Computed values

At the r²SCAN with semicore states level, an O atom (bonded to 3 In and 1 Ga at 1.91 to 2.23 Å) in amorphous InGaZnO4 (cooled at 3 K/ps) (defect-free, quenched sample 2) (remark: such values missed their lab check; a learned potential made the glass) shows a quadrupole coupling C_Q of ¹⁷O of -2.40 MHz.

At the r²SCAN with semicore states level, an O atom (bonded to 3 In at 2.05 to 2.20 Å) in amorphous In-Ga-Zn oxide (In:Ga:Zn = 2:1:1) (defect-free, quenched sample 1) (remark: such values missed their lab check; a learned potential made the glass; the sign means little, as η is near 1) shows a quadrupole coupling C_Q of ¹⁷O of -3.93 MHz.